Computed values

1. transition state of the gas-phase protolysis MoCp2Cl2 + CH3OH → Mo(CH3O)CpCl2 + CpH, on the S = 0 spin surface: ωB97X-D3(BJ) (remark: spin-contaminated) bond-forming H···C distance 1.29 angstrom, Mayer bond order (MBO) of the H–C bond being formed 0.58
2. a shorted capacitor of polar (Pca21) HfO2 (001) between W(110) electrodes, 10 cation planes thick, bcc W strained to fit the film, abrupt single-domain model, polarization counted from cubic fluorite, planes counted from the interface that the polarization points away from: r2SCAN+rVV10 (remark: not checked against measurements) Bader charge averaged over the cations in cation plane 1 2.44 e, Bader charge averaged over the cations in cation plane 2 2.65 e, Bader charge averaged over the cations in cation plane 3 2.65 e, Bader charge averaged over the cations in cation plane 4 2.65 e, Bader charge averaged over the cations in cation plane 5 2.65 e, Bader charge averaged over the cations in cation plane 6 2.66 e
3. AlN in the flat-layer P6_3/mmc-type hexagonal structure (planarity imposed), with Ca on 8.33% and Sn on 8.33% of cation sites, zero pressure, one Al40Ca4Sn4N48 SQS: r2SCAN+rVV10 average Bader charge per Al atom 2.51 e, average Bader charge per Ca atom 1.39 e, average Bader charge per Sn atom 2.16 e, average Bader charge per N atom -2.39 e
4. bixbyite In2O3 in Ia-3, Sr on In's site, on the 8a site with 6 O neighbours at a mean 2.18 Å: HSE06 (remark: a charge may not be stable; a further charge may be stable; not checked against measurements) most positive stable charge 1 e
5. ScAl in Pm-3m, Nb migration by the vacancy mechanism, on Sc's site, paired with a vacancy of Sc, rich limits set by the pure elements or spontaneous vacancies, ignoring other compounds: optB86b-vdW on r2SCAN geometries (remark: the same calculation in r2SCAN missed its lab check; the whole cell distorts, so it may depend on the cell's size; diffusion in real samples may be far faster) activation energy for diffusion including vacancy formation in the scandium-rich limit 2.65 eV, activation energy for diffusion including vacancy formation in the aluminum-rich limit 1.70 eV
6. gas-phase ligand exchange Cu(hfac)(cod) + BH3 → CuH(cod) + BH2OC(CF3)(CHC(CF3)(O)), cod: 1,5-cyclooctadiene, hfac: hexafluoroacetylacetonate: ωB97X-D3(BJ) length of the new copper–hydrogen bond in the first reaction product 1.54 angstrom, Mayer bond order of the new Cu-H bond in the first product 1.00, charge on Cu in the first product from Hirshfeld population analysis 0.15 e, B-O bond length in the second product (bond formed by the reaction) 1.55 angstrom, Mayer's bond order for the new boron-oxygen bond in the second-listed product 1.52, partial atomic charge of boron in the second product (Hirshfeld method) 0.09 e
7. Ni2Si (dinickel silicide) in Pnma, Ag dissolved, Δμ_i ≤ 0 and vacancy E_f ≥ 0 as the only bounds on the rich limits, no limits from other compounds: RPBE on r2SCAN geometries (remark: not checked against measurements; the whole cell distorts, so it may depend on the cell's size; this route is in doubt) equilibrium interstitial diffusion activation energy Q in the Ni-rich limit, measured from its lowest-energy site 4.83 eV, equilibrium interstitial diffusion activation energy Q in the Si-rich limit, measured from its lowest-energy site 4.45 eV
8. beta-trisilicon tetranitride in P63/m, complex of a Mg dopant on a Si site and a Si antisite on the N site, on N bonded to 3 Si at 1.73 Å on average, magnetization 0 μB per cell at charge +1 and 1 μB per cell at charge 0: HSE06 (remark: such barriers missed their lab check, and real ones can be far lower) classical e⁻ capture barrier (CCD curve crossing, q_initial = +1) 1.08 eV, Marcus barrier for conduction-band electron capture by the +1 charge state 0.80 eV, classical barrier for hole capture at charge state 0 (configuration-coordinate diagram) 1.59 eV, non-radiative hole-capture barrier by Marcus theory, starting from charge state 0 1.08 eV
9. gaseous As(OEt)3, name: triethoxyarsine: G0W0@ωB97X-D3(BJ)//ωB97X-D3(BJ) IE of occupied level 7, numbered from the top with degenerate levels merged 12.6 eV, IE of occupied level 8, numbered from the top with degenerate levels merged 13.2 eV, IE of occupied level 9, numbered from the top with degenerate levels merged 13.6 eV, IE of occupied level 10, numbered from the top with degenerate levels merged 14.0 eV, IE of occupied level 11, numbered from the top with degenerate levels merged 14.4 eV, IE of occupied level 12, numbered from the top with degenerate levels merged 15.9 eV
10. Ru (elemental ruthenium) in P63/mmc, Si_Ru-H_i pair, cell with 96 lattice sites, defect–defect distance 4.46 Å, 1 bridging host atom, H 6-fold coordinated to Ru: PBEsol on rescaled r2SCAN geometries (remark: not checked against measurements) E_b (positive if bound) 0.003 eV
11. antipolar o-Hf0.5Zr0.5O2 (Pbca) with 3.12% of cation sites occupied by Sr and 6.25% by Ta, zero pressure, one Zr15Hf14Ta2SrO64 SQS: HSE06 on r2SCAN+rVV10 geometries (remark: not checked against measurements) highest occupied energy level vs. that of the polar Pca2_1 polymorph, aligned on the anions 0.01 eV, ΔE_CBM vs polar Pca21 phase (anion alignment) -0.04 eV
12. Sb on Ta's site in amorphous Ta50Si20N30, mean over sites: r²SCAN (remark: not checked against measurements; a learned potential made the glass) E_sub (vs. bulk Sb and bulk Ta) 3.14 eV
13. W self-diffusion along the coincidence interface of W(001) with TiN(001), matched at 8:9 surface cells, rotated by 45°, TiN strained by -0.2% and -0.2%: RPBE (remark: the same calculation in r2SCAN missed its lab check; an idealized interface) tungsten vacancy formation energy 0.34 eV, energy required to form a W self-interstitial 0.82 eV
14. α-cristobalite SiO2(101) with 4.9 single silanols per nm², reaction O-Ni(acac)* + H2 → O-NiH* + Hacac (co-reactant's ligand exchange; following O-H* + Ni(acac)2 → O-Ni(acac)* + Hacac; the grafted Ni is bonded to one O and one OH of the surface), 1.63 nm² cell: HSE06-D3(BJ)//r2SCAN+rVV10 (remark: r2SCAN+rVV10 missed its lab check on barriers) activation barrier relative to the adsorbed state 1.44 eV, E_TS − E(separated reactants) 1.36 eV, backward barrier from the adsorbed products 0.31 eV, overall energy barrier including desorption (largest rise from any state to a later one) 2.06 eV
15. dissociation of adsorbed CF2O into adsorbed CF2 and O on Ir(100): r2SCAN+rVV10//rev-vdW-DF2 (remark: the same calculation in rev-vdW-DF2 missed its lab check) activation energy from the adsorbed reactant 0.52 eV, saddle-point energy with respect to the gaseous reactant -0.37 eV
16. H2 on Al/Co-terminated CoAl(110) with 14.3 preadsorbed Al atoms/nm², slab area 0.91 × 10⁻¹⁴ cm² per cell: RPBE//rev-vdW-DF2 (remark: the same calculation in rev-vdW-DF2 missed its lab check on clean surfaces; an adsorbed state may be short-lived) chemisorption or physisorption energy (negative if bound) 0.00 eV
17. dissociation of adsorbed NO into adsorbed N and O on Al-terminated Ni2Al3(10-11): rev-vdW-DF2 breaking N-O bond distance at the TS 1.82 angstrom, ν‡ (magnitude of the imaginary frequency, fixed slab) 414 cm^-1, q_Bader(ads) at the TS -2.78 e, change in forward activation energy on including zero-point energy -0.03 eV
18. amorphous indium gallium zinc oxide with an atomic ratio of In:Ga:Zn = 1:1:4, H on metal at an O vacancy holding two H (charge +2): r²SCAN (remark: such values missed their lab check, which had only other elements; a learned potential made the glass; some sites aren't minima in HSE06) magnitude of the ²H NQCC C_Q, 6-site average 0.050 MHz, min. absolute ²H QCC (C_Q, 6 sites) 0.040 MHz, magnitude of the ²H NQCC C_Q, highest of 6 sites 0.062 MHz, 1σ dispersion in the magnitude of C_Q (e²qQ/h) for ²H over 6 sites 0.010 MHz
19. gas-phase dissociative ionization e⁻ + AsMe2(NHtBu) → AsMe2 + NHtBu⁺ (rearranged) + 2 e⁻: CCSD(T)//ωB97X-D3(BJ) (remark: not checked against measurements) 0 K thermochemical threshold energy 7.81 eV
20. dissociation of adsorbed O2 into 2 adsorbed O atoms on Rh(211) at an O precoverage of 7.5 nm⁻², slab area 1.07 × 10⁻¹⁴ cm² per cell: rev-vdW-DF2 (remark: this method missed its lab check on clean surfaces' barriers; an adsorbed state may be short-lived; the layer rearranges into a higher form than its reference, and a lower one may exist; no saddle, as the path falls straight to the products) maximum energy along the proposed reaction path, relative to the adsorbed reactant 0.05 eV
21. aqueous cleavage of the Ti-N bond of Ti(NH2)3-NHTi(NH2)3 (a cluster model of a nitrogen-rich nitride of Ti) by HO2⁻ (keeping its O-O bond), plus 3 explicit H2O, etchant conc. 1 M, route beginning with attachment of the incoming group to the metal: LC-ωPBE-D3(BJ)/SMD//B3LYP-D4 (remark: this method missed its lab check; in ωB97M-V/SMD it lies below a neighboring minimum, so is no barrier from that side; includes the metal's uptake of water; the metal may hold too few waters; forms with a further bridge, which can be much lower, were left out) Gibbs free energy of the second transition state (H transfer) relative to the separated reactants at 25 °C -332.0 kJ/mol
22. clean, distorted cubic TaN(100) surface, Si atom (in I2Si; bonded to 2 I, and to Ta of the surface) of reacted SiI4 (split into I2Si (on Ta) and 2 × I (on Ta)), adsorbed at an areal density of 0.65/nm²: r2SCAN on r2SCAN+rVV10 geometries (remark: the thin slab distorts; the surface is metastable, as it has a lower form; other products may be lower) ground-state Bader charge of Si 0.26 e, QTAIM charge of Si in the presence of the core hole, including the hole's charge -0.09 e, ΔN_Bader of the adsorbate (core-hole state minus ground state, overestimates charge transfer) 0.99
23. H-decorated V_Si near the HfO2/Si(001) interface, 3.1 Å below the upper HfO2/Si(001) interface (interface 1), in the Si: TASK (remark: one site in one model; one charge is only metastable; the same calculation in HSE06 missed its lab check) E(-1/-2) − E_V, with E_V of Si 1.34 eV
24. an intermediate of the gas-phase ligand exchange WH(O)2Cl + AlH3 → WH2(O)2 + AlH2Cl, singlet, whose only reacting bonds are the old W-Cl and the new W-H: PW6B95-D3(BJ)//ωB97X-D3(BJ) (remark: not checked against measurements) enthalpy relative to the separated reactants at 298 K -162.5 kJ/mol
25. tetragonal perovskite lead(II) titanate, Rh dopant on a Pb site: DD-RSH-CAM (remark: less sure for a partly filled d or f shell) (0/+1) level relative to the valence band maximum 1.07 eV, (0/+1) level's depth below the conduction band minimum 2.79 eV, (−1/0) level relative to the valence band maximum 1.95 eV, (−1/0) level's depth below the conduction band minimum 1.91 eV
26. Si0.5Ge0.5(100) passivated with OH on the Si end and H on the Ge end of every dimer, switching sides from one dimer to the next in the row, surface Si atom (bonded to O and 2 Si, and to F of the adsorbate; 1.5 Å below the adsorbate-free surface's top heavy atom) beside reacted NF3 (split into F2N (on Ge) and F (on Si)), adsorbed at an areal density of 0.82/nm²: r2SCAN on r2SCAN+rVV10 geometries (remark: one random arrangement of the alloy; other products may be lower) ground-state Bader charge of Si 1.55 e, QTAIM charge of Si in the presence of the core hole, including the hole's charge 0.87 e
27. H-terminated 4H-SiC(000-1) (one H per surface C atom), etch step (*Si)CH3 + H(g) → *Si• + CH4(g) (H• breaking the last C-Si back bond, from the C side; once the site has reacted with 2 H2), simulation box with 0.98 nm² in-plane area: transition-state theory on rev-vdW-DF2//r2SCAN+rVV10 (remark: r2SCAN+rVV10 missed its lab check on barriers; a lower path may exist; on the hexagonally stacked one of this polytype's two terraces; semilocal DFT tends to lower or remove radicals' barriers) log₁₀ of the barrier-crossing rate (s⁻¹ per free site) from the gas phase at 25 °C and 1 Torr 3.9, log₁₀ of the barrier-crossing rate (s⁻¹ per free site) from the gas phase at 250 °C and 1 Torr 4.5, log₁₀ of the barrier-crossing rate (s⁻¹ per free site) from the gas phase at 600 °C and 1 Torr 4.9, log10 k (k in s⁻¹, reaction from the adsorbed state, 25 °C) 8.8
28. 4H-SiC (P63mc) doped with oxygen to 1.3×10²¹ cm⁻³ (2.78% of the silicon sites), supercell with periodic neutral dopants, hexagonal site, 4 nearest-neighbour C, lattice vectors of the undoped host (r2SCAN), site symmetry m, scalar-relativistic (no SOC): HSE06 on r2SCAN geometries (remark: not checked against measurements; another form is close in energy, and other methods may prefer it) doping-induced valence band edge shift (aligned at the host cores) 0.036 eV, band-unfolding weight of the VBM state 85 %, O character at the top of the valence band 5.9 %, VBM exchange splitting ΔE_ex (minority − majority) 0.050 eV, ΔE_CBM (doped minus undoped, host cores aligned) 0.193 eV, band-unfolding weight of the CBM state 94 %
29. Zn3MgSe4 in P-43m, As at an interstitial site, ordered alloy: r²SCAN (remark: the spin is unsure; a lower state may be missing; the guest may have taken a host atom's site) unpaired electron count at charge +3 0.0
30. amorphous Ga-Zn mixed oxide with a molar Ga-to-Zn ratio of 2:1, Ga atom (bonded to 4 O at 1.79 to 1.90 Å), quenched sample no. 4, free of defects: r2SCAN with semicore states (remark: such values missed their lab check; a learned potential made the glass) gallium-71 quadrupolar coupling C_Q -26.1 MHz
31. wurtzite AlN in P63mc, B on Al's site next to Ca on Al's site, charge 0, spin 1/2, about Cs symmetry, nucleus: Al with 4 N at 1.87 to 1.92 Å, 1.92 Å from the atom with the most spin: r2SCAN on HSE06 geometries aluminum-27 nuclear quadrupole coupling eQV_zz/h 4.90 MHz, spin density integrated over the atom's Voronoi cell 0.000 electrons
32. amorphous InGaZnO4, reaction In-O + NH3 → In-NH2 + H-O of one molecule with one In-O bond, at one 2.27 Å bond picked for a low product, with the attacked In bonded to 5 O, and the leaving O to 1 Ga, 2 Zn and 1 In at angles of 90°, 95° and 118° to the bond, at the transition state: r2SCAN+rVV10 (remark: a learned potential made the glass; other bonds change too; the attacked bond doesn't fully break) Bader effective charge of the In being attacked 1.87 e, Bader effective charge of the departing O atom -1.29 e, QTAIM charge of the molecule's N atom -1.37 e, Bader charge on the transferred H atom 0.56 e